the homogeneous gas-phase silylation step NiCl2 + Si2Cl6 → Ni(SiCl3)Cl + SiCl4 was studied in ωB97X-D3(BJ) (remark: an atom bridges the metal and another atom in the product), where its new Ni–Si bond length in the first product equals 2.06 Å, its Mayer's bond order for the new nickel-silicon bond in the first-listed product equals 1.08 and its q_Hirshfeld(Ni) in product 1 equals 0.05 e.